Simulation summary

the gas-phase dissociation InOBr → InBr + O was studied in CCSD(T)//ωB97X-D3(BJ) (remark: not checked against measurements), where its D_0 equals 2.29 eV.

Sb on Si's site in 3C-SiC (F-43m) (charge +1) was studied in HSE06 (partly with r²SCAN force constants) + T-matrix (remark: not checked against measurements; the defect's scattering is probably a little low; a weak resonance can come from the cell's size; from a small supercell, whose images affect the defect strongly), where its phonon-scattering resonance frequency f_res equals 4.9 THz.

the gas-phase reaction P(iPr)3 → PH(iPr)2 + propene was studied in ωB97M(2)//PBE0-D3(BJ) (remark: not checked against measurements), where its ΔrH(298 K) equals 90.8 kJ/mol.

The reaction N-H* + AsH3 → N-AsH2* + H2 on amorphous Si3N4 with 4.3 NH2 and 4.3 NH per nm² (1.16 nm² cell, gas at 10 Pa) was studied in transition-state theory on optB88-vdW//r²SCAN+rVV10 (remark: r2SCAN+rVV10 missed its lab check on sticking probabilities; its edge-sharing tetrahedra may be unusually reactive; one patch of a glass that a learned potential made; the saddle covers only part of the step; the slab has a lower form), where its log10 of the first-order rate constant for reaction of the adsorbed species, in s⁻¹, at 250 °C equals -9.4.

The reaction Si-H* + HfCl4 → Si-HfCl3* + HCl on Si(100)-(2×1), with one H on each dimer atom (1.18 nm² cell, gas at 10 Pa) was studied in transition-state theory on HSE06-D3(BJ)//r²SCAN+rVV10 (remark: r2SCAN+rVV10 missed its lab check on sticking probabilities; with estimated vibrations), where its log10 of the first-order rate constant for reaction of the adsorbed species, in s⁻¹, at 250 °C equals -3.5.

wurtzite GaN containing 50 at.% gadolinium relative to total cations (fully relaxed, single Ga₂₄Gd₂₄N₄₈ SQS) was studied in r²SCAN+rVV10 (remark: this method missed its lab check), where its εxx^∞ (x ⊥ c) equals 6.39 and its high-frequency relative permittivity ε∞ along c equals 6.47.

Within RPBE//rev-vdW-DF2, the reaction Sc(Me-amd)2* + H* → Sc(Me-amd)* + HMe-amd* on Al/Sc-terminated Al3Sc(111) (HMe-amd: N,N'-dimethylacetamidine, Me-amd: N,N'-dimethylacetamidinate) (remark: this method puts whole depositions too far uphill) is found to have a reaction energy at infinite separation of the adsorbed species of 1.33 eV.

Within HSE06 on r²SCAN+rVV10 geometries, tetragonal (P42/nmc) ZrO₂ doped with 25 at.% Ce (cation basis) (fully relaxed, single Zr₂₄Ce₈O₆₄ SQS) (remark: not checked against measurements; the polar phase is strongly distorted) is found to have a highest occupied energy level vs. that of the polar Pca2_1 polymorph, aligned on the anions of -0.15 eV and a lowest unoccupied level relative to that of the polar Pca21 phase, aligned at the anions of 0.04 eV.

A Cl atom (in C3H7Cl2Si; bonded to Si) of reacted Si(nPr)Cl3 (split into C3H7Cl2Si (on Cu) and Cl (on Cu)) on Cu(111) (clean surface) (adsorbate coverage of 1.14 per nm²) was studied in PBEsol ΔSCF on r²SCAN+rVV10 geometries (remark: not checked against measurements; other products may be lower), where its core-level Cl 2p3/2 binding-energy shift (relative to Cl bonded to Si in gaseous Si(nPr)Cl3, after adding the adsorbate-free surface's work function) equals -2.28 eV.

Within r²SCAN+rVV10, the tetragonal (P42/nmc) phase of HfO₂ doped with Gd on 6.25% of cation sites, with 1.56% of the O sites vacant for charge compensation (Hf₃₀Gd₂O₆₃ SQS supercell, one configuration, matched to the polar phase's (111) plane at -2% biaxial strain, own lowest-energy orientation) (remark: the tetragonal cell is distorted, and is tetragonal only on average) is found to have an effective coordination number around Gd of 7.2, a mean interatomic distance from Gd to its bonded neighbors of 2.346 Å, an effective coordination number around Hf of 6.5, a mean interatomic distance from Hf to its bonded neighbors of 2.122 Å, an effective coordination number around O of 3.3 and a mean interatomic distance from O to its bonded neighbors of 2.132 Å.

A C atom (in C3H9Si; bonded to 3 H and Si; C-Si 1.88 Å) of the adsorbed product of the step SiMe3(NMe2) → SiMe3* + NMe2* on uncovered (111) face of In₂O₃ in its bixbyite form (adsorbate coverage of 0.56 per nm²) was studied in PBEsol ΔSCF on r²SCAN+rVV10 geometries (remark: not checked against measurements; the product may have lower forms), where its ΔBE(C 1s) vs. C bonded to 3 H and 1 Si in Me3SiNMe2(g) equals -0.23 eV.

a free pair of neutral titanium and lutetium atoms (lowest state found, referenced to the free atoms) was studied in scalar-relativistic PBE0 (remark: not checked against measurements), where its pair interaction energy at an interatomic distance of 2.2 Å equals -0.671 eV.

An In atom (neighbours O at 2.14, 2.15, 2.16, 2.18, 2.20 and 2.33 Å; nearest metal Zn at 3.13 Å; 5.2 Å from the defect) at an O vacancy (charge +1; the missing O was bonded to 2 In and 2 Zn; nearest metals In at 2.0 Å, Zn at 2.0 Å, In at 2.5 Å, Zn at 2.7 Å and Zn at 3.1 Å) in amorphous In-Ga-Zn-O (In:Ga:Zn = 5:1:6) was studied in LAK on r²SCAN geometries (remark: a learned potential made the glass; it may ionize in a larger cell; this form is never the stable one in HSE06), where its s-orbital spin population in the atom's PAW sphere equals 0.009 electrons, its p-electron spin moment of the atom within its PAW sphere equals 0.005 electrons and its d component of the site-projected spin magnetisation (PAW sphere) equals 0.001 electrons.

Within r²SCAN+rVV10, single Co atom on freestanding pristine monolayer 1H-MoTe₂ (as adsorbed) (remark: this method missed its lab check) is found to have a vertical distance from the sheet midplane of 2.66 Å.

Within ωB97M-V//ωB97X-D3(BJ), gaseous Sb(OMe)3 (name: trimethoxoantimony) (remark: not checked against measurements) is found to have a vertical ionisation energy (VIE) of 9.82 eV, an adiabatic IE of 9.13 eV, an adiabatic EA of 0.22 eV and a vertical electron detachment energy of the anion of 2.07 eV.

AlN in the flat-layer P6_3/mmc-type hexagonal structure (planarity imposed), 16.7% of cation sites occupied by In (film constrained in plane to the (0001) net of the wurtzite phase, equibiaxial strain +3%, alloy modeled by one Al₄₀In₈N₄₈ SQS) was studied in LDA (remark: not checked against measurements), where its energy relative to the wurtzite film equals 279.3 meV per formula unit.

Within HSE06 + transition-state theory with a kT/h prefactor, an O vacancy near the a-Al₂O₃/ZnO(11-20) interface (0.5 Å into the amorphous Al2O3 from interface 1, total charge +2, reaction: H in the O vacancy + H on a nearby anion → the vacancy + H2) (remark: one path at one site in one model; not checked against measurements) is found to have a log10(k_forward [s⁻¹]), ZPE included, at 125 °C of 4.3 and a log10(k_forward [s⁻¹]), ZPE included, at 400 °C of 8.1.

Within PBEsol + Boltzmann transport with electron-phonon scattering, barium monogermanide (BaGe) (Cmcm) (lattice parameters ordered b > a > c) (remark: the same calculation in r2SCAN missed its lab check) is found to have a phonon-limited electrical resistivity along a at 295 K of 81.7 micro-ohm cm, a ρb(295 K), phonon-limited of 187 micro-ohm cm, a ρph along the c axis at 295 K of 35.8 micro-ohm cm, a phonon-limited electrical resistivity at 295 K from the direction-averaged conductivity of 65.9 micro-ohm cm and an electron mean free path λ at 295 K, from the ρλ product and the phonon-limited resistivity of 7.24 nm.

An O atom (bonded to 2 In and 2 Ga; 3.44 Å from the defect) at interstitial H (charge -1; as a hydroxyl; nearest metals In at 2.6 Å, Zn at 2.6 Å, Ga at 2.7 Å, Ga at 2.8 Å and In at 3.0 Å) in amorphous InGaZnO4 was studied in LAK on r²SCAN geometries (remark: such values missed their lab check; a learned potential made the glass; metals trap two of the electrons, and in HSE06 such forms are almost never as stable as charge +1; includes a lasting rearrangement of the glass), where its electric quadrupole coupling constant C_Q of the O-17 nucleus equals 2.20 MHz.

perovskite (SrTiO₃)_4 containing 1 Ti-site Ta and 1 O-site N (lowest-energy configuration found, zero stress, space group P4) was studied in r²SCAN+rVV10 (remark: not checked against measurements), where its max. O displacement from ideal site equals 0.34 Å and its max. N displacement from ideal site equals 0.00 Å.

the adsorbate reaction HCl* + O* ⟶ OH* + Cl* on the (0001) surface of ruthenium was studied in harmonic transition-state theory on r²SCAN+rVV10//rev-vdW-DF2 (remark: the same calculation in rev-vdW-DF2 missed its lab check on barriers; a lower minimum lies just before the saddle), where its log₁₀(k1/s⁻¹), forward step, per site with θ = 1 for each adsorbed reactant, T = 200 °C equals 12.9, its log₁₀(k1/s⁻¹), forward step, per site with θ = 1 for each adsorbed reactant, T = 300 °C equals 12.7 and its log₁₀(k1/s⁻¹), forward step, per site with θ = 1 for each adsorbed reactant, T = 400 °C equals 12.5.

Within r²SCAN + a Boltzmann size-effect model, Al2NiSc (Cmcm) ((111) top surface, current along [1-10], single crystal with fully diffuse surfaces) (remark: not checked against measurements; its bulk resistivity comes from a calculation that missed its lab check) is found to have a square-wire resistivity at 295 K and 5 nm linewidth of 46.7 micro-ohm cm, a square-wire resistivity at 295 K and 10 nm linewidth of 33.2 micro-ohm cm and a square-wire resistivity at 295 K and 20 nm linewidth of 26.2 micro-ohm cm.

the gas-phase reaction Si(OMe)3(OtBu) → Si(OMe)3 + OtBu was studied in a collision-limit estimate on PBE0-D3(BJ) (remark: not checked against measurements), where its log10 of the upper-bound first-order rate constant (s⁻¹) in the high-pressure limit at 200 °C equals -34.6, its log10 of the upper-bound first-order rate constant (s⁻¹) in the high-pressure limit at 300 °C equals -25.0 and its log10 of the upper-bound first-order rate constant (s⁻¹) in the high-pressure limit at 400 °C equals -18.3.

Within ωB97M-V//ωB97X-D3(BJ), the gas-phase reaction e + RuH(CO)₄ → Ru(CO)₄ + H⁺ + 2e (remark: not checked against measurements) is found to have a thermochemical onset at 0 K of 15.88 eV.